When interstitial F at the Ga-core 90° Lomer dislocation in GaAs (gallium arsenide) (space group F-43m) (Burgers vector 1/2⟨110⟩, line along ⟨110⟩, glide plane (001), core structure: 5/7 ring, one defect per 16.0 Å of line) is calculated with HSE06 on r2SCAN geometries (remark: the same calculation in r2SCAN missed its lab check in Si; includes the potential of a charged line, which depends on the cell; the crystal between the cell's cores is strongly sheared), the binding energy to the dislocation (positive if they attract, Fermi level 47% of the way up the gap, charge +1 at the core and -1 in the bulk) is 1.96 eV.

When Fe on Si's site at the C core of the 90° Shockley partial in SiC (space group F-43m) (Burgers vector 1/6⟨112⟩, line along ⟨110⟩, glide plane (111), core structure: glide set, with the double-period reconstruction, one defect per 12.3 Å of line) is calculated with r2SCAN (remark: this method missed its lab check in Si), the binding energy to the dislocation (positive if they attract, Fermi level 0.52 eV above the valence band) is 1.18 eV and the binding energy to the dislocation (positive if they attract, Fermi level 1.72 eV above the valence band) is 0.85 eV.